Compound  Symmetry  Method  States at Fermi level with spin-orbit coupling [per eV per atom]
CuAu4Si  P4/mmm  r2SCAN  0.40
orthorhombic Y₄GaSnO  Cmcm  r2SCAN  0.63
tetragonal MoPt₆In  P4/mmm  r2SCAN  0.51
hexagonal SrPd₂Au₃  P6/mmm  r2SCAN  0.28